Computed values

hydrogen interstitial defect in a-In-Si-O, In/Si = 5/1, 155-atom sample no. 4 by HISS + transition-state theory with r2SCAN prefactors (remark: a learned potential made the glass; the activation energy is too high, to judge by measurements on In-Ga-Zn oxides) → activation energy of the defect's diffusivity (charge +1, 100 to 400 °C) 1.38 eV, log10 of the diffusivity's Arrhenius prefactor in cm²/s (charge +1, 100 to 400 °C) -1.1
one antimony atom adsorbed on a 1T-phase SnS$_2$ monolayer by transition-state theory on r2SCAN+rVV10 (remark: this method missed its lab check on barriers; may depend on the cell and k-mesh) → rate per path of hopping in the easiest direction (25 °C) 3.7e+09 s⁻¹, rate per path of hopping in the easiest direction (100 °C) 1.8e+10 s⁻¹, rate per path of hopping in the easiest direction (250 °C) 1.1e+11 s⁻¹, rate per path of hopping in the easiest direction (400 °C) 2.9e+11 s⁻¹
Zr segregant at the Σ11 (113)[1$\bar{1}$0] STGB in fcc Al, substituting on the most open Al site, one solute atom per 0.93 nm² by r2SCAN meta-GGA (remark: this method missed its lab check; may depend on the cell's size) → segregation energy from a substitutional site in bulk Al (negative if bound) -0.33 eV
Cu (space group Fm-3m), ordered alloy with Ca on 1 of 16 Cu sites, neutral Cu15Ca cell of symmetry Im-3m, in tension along [110], other stresses relaxed by r2SCAN meta-GGA → transverse strain (perpendicular to the load and to [001], at 7.5% tensile strain) 1.7 %, transverse strain (perpendicular to the load and to [001], at 10% tensile strain) 2.9 %
elementary step SiF$_3$* → SiF$_2$* + F* at the Si/Ti-terminated (0001) surface of Ti$_5$Si$_3$ by optB88-vdW//rev-vdW-DF2 (remark: not checked against measurements; the program warned about an electronic state) → reaction energy (each species adsorbed separately) -0.89 eV
bixbyite (Ia-3) In$_2$O$_3$ with a hydroxylated (111) face carrying bridging OH at an areal density of 3.4 nm⁻², N atom (in C8H24N4Ta; bonded to 2 C and Ta, and to In of the surface) of the adsorbed product of the step O-H* + Ta(NMe2)5 → O-Ta(NMe2)4* + HNMe2, coverage 0.56 per nm² by PBEsol ΔSCF on r2SCAN+rVV10 geometries (remark: its lab check passed, but had no case like this; the product may have lower forms) → core-level N 1s binding energy (from the vacuum level of the adsorbate-free surface, calibrated to one measured line) 402.41 eV
Al1 N1, C–Y defect pair ($\mathrm{C_{N}}$–$\mathrm{Y_{Al}}$), charge 0, spin 1/2, about C3v symmetry by PBEsol on HSE06 geometries → net spin on all the Al atoms 0.05 electrons, net spin on all the C atoms 0.64 electrons, net spin on all the N atoms 0.21 electrons, net spin on all the Y atoms 0.10 electrons
Ga vacancy with added 2 H near the interface of SiO2 on the polar faces of GaN, 3.3 Å into the GaN from interface 1, the Ga face, (0001), of GaN against SiO2 by TASK (remark: one site in one model; one charge is only metastable; a broken-symmetry spin state; the same calculation in HSE06 missed its lab check) → transition level above valence band of GaN (+1/0) -0.15 eV
isolated slab with 8 metal-atom layers built from bulk ferroelectric Pca21 ZrO$_2$ in the (101) orientation, polar axis c, with 1 × (O added as a peroxide) on each face per 37 Å² cell by r2SCAN on r2SCAN+rVV10 geometries (remark: not checked against measurements) → energy of the crystal that it was cut from relative to the bulk monoclinic (P21/c) phase 50.0 meV per cation
the reaction Pt(CH3)3(Cp)* → Pt(CH2)(CH3)2(Cp)* + H* on Si-terminated PtSi(011) (axes b < a < c) precovered with 5.7 I per nm², 1.58 nm² cell by optB88-vdW//rev-vdW-DF2 (remark: the same calculation in rev-vdW-DF2 missed its lab check on clean surfaces' barriers; it binds differently on the clean surface) → energy of the transition state less that on the clean surface, both relative to the gas 1.56 eV
Hf$_{0.5}$Zr$_{0.5}$O$_2$, tetragonal, S.G. P42/nmc, cation sites 6.25% Sr and 12.5% Ta, stress-free, one quasi-random Hf13Zr13Ta4Sr2O64 cell by r2SCAN+rVV10 (remark: the tetragonal cell is distorted, and is tetragonal only on average) → effective coordination number of Sr 7.9, mean bond length of Sr 2.445 Å, effective coordination number of O 3.3, mean bond length of O 2.132 Å
amorphous Ga-Zn oxide (Ga:Zn = 1:5), O atom (bonded to 1 Ga and 3 Zn; 3.73 Å from the defect) at interstitial H (charge -1; as a hydroxyl; nearest metals Zn at 2.3 Å, Zn at 2.3 Å, Zn at 2.4 Å, Zn at 2.6 Å and Zn at 2.9 Å) by r2SCAN meta-GGA (remark: such values missed their lab check; a learned potential made the glass; it may ionize in a larger cell; metals trap two of the electrons, and in HSE06 such forms are almost never as stable as charge +1; includes a lasting rearrangement of the glass) → quadrupole coupling C_Q of ¹⁷O 3.02 MHz, field-gradient asymmetry η 0.83
monoclinic HfO2 (space group P21/c), W on Hf's site next to interstitial H, charge 0, C1 symmetry, local vibrational mode: the 2nd highest of 3, a bend or wag of H across its bond to W by r2SCAN meta-GGA → harmonic wavenumber 1259 cm-1, harmonic wavenumber (D in place of the defect's H) 914 cm-1
a-InGaZnO (In:Ga:Zn = 1:4:1), Ga atom (neighbours O at 1.84, 1.85 and 1.86 Å; H at 1.67 Å; nearest metal Zn at 2.94 Å; 1.67 Å from the defect) at an O vacancy holding one H (charge +1; as H on metal; the missing O was bonded to 3 Ga; nearest metals Ga at 1.7 Å, Ga at 1.9 Å, Ga at 2.4 Å, Ga at 3.6 Å and Ga at 3.8 Å) by r2SCAN meta-GGA (remark: not checked against measurements; a learned potential made the glass; without the cell's charged background, about 0.2 eV higher per unit of positive charge; with the core hole its sign may differ) → initial-state Ga 1s binding-energy shift (relative to its element's mean in the defect-free film) 0.60 eV, initial-state Ga 1s binding-energy shift (relative to the same atom without the defect) 0.72 eV
Hf1 O4 Zr1 (space group Pc, monoclinic), C at the O position ($\mathrm{C_{O}}$), on the O site with 1 Hf + 2 Zr neighbours at a mean 2.11 Å, net spin 1 μB at charge +1 and 0 μB at charge 0, in a metastable form at charge +1 by DD-r2SCAN + one-dimensional multiphonon theory with HSE06 coupling (remark: one charge is never the lowest (negative U); other routes probably dominate; depends on where the coupling is taken; such values missed their lab check badly, and real capture can be far faster) → direct multiphonon capture cross-section at 300 K (electron capture at charge +1) 1.7e-21 cm²
cubic Ru1 Ti1 (space group Pm$\bar{3}$m, cubic), Nb at the Ru position ($\mathrm{Nb_{Ru}}$) by r2SCAN meta-GGA (remark: not checked against measurements) → solution energy (against bulk Nb and bulk Ru) 1.94 eV
initially bare bixbyite Y$_2$O$_3$(111) carrying 3.1 substitutional S per nm² on O sites, 1.94 nm² cell by HSE06//r2SCAN+rVV10 → highest occupied level of the slab's upper half (relative to vacuum) -6.88 eV, lowest unoccupied level of the slab's upper half (relative to vacuum) -3.25 eV
H atom transfer from adsorbed CH$_3$CCH$_3$ to the Al-terminated NiAl(100) surface, leaving CH$_3$CCH$_2$* by optB88-vdW//rev-vdW-DF2 (remark: not checked against measurements) → reaction energy (each species adsorbed separately) -0.32 eV
gaseous SnCl3(OCH2CF3), name: trichloro(2,2,2-trifluoroethoxo)tin by binary-encounter-Bethe (BEB) theory on Hartree-Fock orbitals with an ωB97M-V threshold (remark: not checked against measurements) → total electron-impact ionization cross section at 12 eV 0.0544 Å², total electron-impact ionization cross section at 15 eV 1.08 Å²
(CH3)2NNH2 adsorbed on the MeCp-precovered Ru(0001) surface (1.9 MeCp/nm²), 1.59 nm² cell by rev-vdW-DF2 → shortest bond from adsorbate N to surface Ru 2.21 Å, longest C-N bond length within the adsorbate 1.48 Å, N-N bond length within the adsorbate 1.48 Å
a-InGaZnO (In:Ga:Zn = 2:1:3), O atom (bonded to 3 In and 1 Zn at 1.97 to 2.25 Å), defect-free, quenched sample 4 by HSE06 on r2SCAN geometries (remark: such values missed their lab check; a learned potential made the glass) → quadrupole coupling C_Q of ¹⁷O -2.62 MHz
CH$_3$OH* → CH$_2$OH* + H* on Mo(110), 1.1 C6H5CH3 per nm² precoverage, 1.75 nm² cell by r2SCAN+rVV10//rev-vdW-DF2 (remark: not checked against measurements) → reaction energy (each species adsorbed separately) -0.54 eV
Al(N(CH3)2)3 adsorbed on Al-terminated RuAl(100) precovered with 6.2 CO per nm², 1.61 nm² cell by rev-vdW-DF2 (remark: an adsorbed state may be short-lived) → net Bader charge on the adsorbate 0.21 e, work function change on adsorption 0.11 eV, highest harmonic wavenumber of the adsorbate 3019 cm-1
reaction Si(CH$_3$)$_3$(NHSiF$_3$) + H$_2$O → Si(CH$_3$)$_3$(NH$_2$) + SiF$_3$(OH) in aqueous solution, undissociated molecules at 1 mol/L in pure water, no explicit solvent by ωB97M-V/SMD//B3LYP-D4 (remark: checked against only a few measurements) → Gibbs energy of reaction at 25 °C -18.8 kJ/mol, electronic energy of reaction -0.5 kJ/mol